DFT results

Compound & Space group & Case & Functional & Remark & Result \\
\hline
the reaction CH3O* → CH3* + O* on Ru(10-11) & - & - & harmonic transition-state theory on r2SCAN+rVV10//rev-vdW-DF2 & the same calculation in rev-vdW-DF2 missed its lab check on barriers & log10(k$_{f}$/s⁻¹) at 200 °C -0.8; log10(k$_{f}$/s⁻¹) at 300 °C 1.6; log10(k$_{f}$/s⁻¹) at 400 °C 3.4; 300 °C reverse rate constant per site at unit coverages, log10(k/s⁻¹) -8.8 \\
isolated neutral S–Os atom pair & - & lowest-energy state found, zero impact parameter, as a function of c.m. collision energy & scalar-relativistic ωB97M-V & not checked against measurements; lacks spin-orbit coupling, which matters here & classical turning point at 1 eV 1.631 Å; classical turning point at 3 eV 1.576 Å; classical turning point at 10 eV 1.453 Å; classical turning point at 30 eV 1.280 Å; classical turning point at 100 eV 1.046 Å \\
Ni3Si & Pm-3m & (111) top surface, current in that plane and perpendicular to [10-1], single crystal with fully diffuse surfaces & r2SCAN + a Boltzmann size-effect model & not checked against measurements; its bulk resistivity comes from a calculation that missed its lab check & square-wire resistivity at 295 K and 5 nm linewidth 91.3 μΩ-cm; square-wire resistivity at 295 K and 10 nm linewidth 62.9 μΩ-cm; square-wire resistivity at 295 K and 20 nm linewidth 48.7 μΩ-cm \\
gas-phase ion-pair formation e⁻ + WCpH → WCp⁺ + H⁻ + e⁻ & - & - & r2SCAN-D4//ωB97X-D3(BJ) & not checked against measurements; a ground state's spin is unsure & thermochemical reaction threshold ΔE(0 K) 9.02 eV \\